Calculated properties

PBEsol on r2SCAN geometries predicts that an extra Ti atom in amorphous SiOₓ with x = 1.5 (mean over cells' lowest sites) (remark: not checked against measurements; the glass is a bond-switching model; charge or spin leaves the guest in some cells) has a transition level ε(2+/1+) measured from the VBM of 0.28 eV and a transition level ε(1+/0) measured from the VBM of 1.49 eV.